Simulation summary

The (10-10) surface of Zn3SeTe2 (space group P63mc) (10.9 Å film) was studied in GGA-PBEsol, where its surface energy σ equals 0.28 J/m^2.
HfRh<sub>4</sub>Ga<sub>3</sub> (space group P4/mmm) was studied in r2SCAN meta-GGA, where its average DOS within approximately ±0.4 eV of the Fermi level equals 0.345 states/eV per atom.
As at the Ge position (As<sub>Ge</sub>) (site 3 of 10) in Sn<sub>2</sub>Ge<sub>5</sub> (space group Cm) (1-in-30 replacement) was studied in PET-OMAD-S (machine-learned potential), where its substitutional energy equals 0.05 eV.
Within r2SCAN meta-GGA, Nb substituting for Al in L12 TiAl3 (space group Pm-3m) (1 in 24) is found to have a lattice parameter a of 3.971 Å, a mean distance between the dopant and its 12 nearest neighbours of 2.807 Å and a relative change in volume per atom of 1.099 %.
Within rVV10, Sb substituting for Te (site 3 of 4) in TiMo3Te8 (space group Pmm2) (1 in 16) is found to have an average DOS within approximately ±0.4 eV of the Fermi level of 0.530 states/eV per atom.
Sc<sub>6</sub>Ir<sub>3</sub>RhSn<sub>2</sub> (space group I4mm) was studied in GGA-PBEsol, where its volume per atom equals 18.2 A^3/atom.
the ordered Ga<sub>0.25</sub>Al<sub>0.75</sub>As<sub>0.5</sub>Sb<sub>0.5</sub> (11-20) surface (space group P3m1) (d<sub>slab</sub> = 8.3 Å) was studied in HSE06 hybrid DFT, where its avg. NN distance r<sub>NN</sub> equals 2.488 Å, its film thickness t from the outermost nuclear positions equals 7.174 Å and its shortest interatomic distance equals 2.408 Å.
La6Ag5Al (space group Cmmm) was studied in optPBE-vdW (remark: doubtful: it includes the strain energy of another functional's geometry), where its enthalpy of formation equals -0.32 eV atom⁻¹.
Within r2SCAN meta-GGA, the ordered In<sub>0.5</sub>Ga<sub>0.5</sub>P (110) surface (space group Pmc2<sub>1</sub>) (d<sub>slab</sub> = 10.3 Å) is found to have a conduction band minimum below the vacuum level of 3.73 eV.
the Ta<sub>2</sub>Pt (101) surface (space group I4/mcm) (d<sub>slab</sub> = 12.0 Å) was studied in HSE06 hybrid DFT, where its average DOS within approximately ±0.2 eV of the Fermi level equals 0.574 states/eV per atom.
Within HSE06 hybrid DFT, Zn at the In position (Zn<sub>In</sub>) in D019 Ti<sub>3</sub>In (space group P6<sub>3</sub>/mmc) (1-in-6 replacement) is found to have a substitutional energy of 0.57 eV.
Within HSE06 hybrid DFT, the Hf<sub>2</sub>TiC<sub>2</sub> (100) surface (space group C2/m) (d<sub>slab</sub> = 9.5 Å) is found to have a theoretical bandgap of 0.00 eV.
the Pd<sub>6</sub>CuAs (100) surface (space group I4/mmm) (d<sub>slab</sub> = 8.1 Å) was studied in GGA-PBEsol, where its theoretical bandgap equals 0.00 eV.
Within rev-vdW-DF2, InSb<sub>3</sub>S<sub>2</sub>Te<sub>4</sub> (space group Pm) is found to have an enthalpy of formation of -0.20 eV atom⁻¹.
Ca<sub>2</sub>Pd<sub>6</sub>Ga (space group C2/m) was studied in HSE06 hybrid DFT, where its theoretical bandgap equals 0.00 eV.
Within N12, VIr<sub>2</sub>TeSe<sub>5</sub> (space group Cm) is found to have a total magnetic moment per atom of 0.15 μB per atom.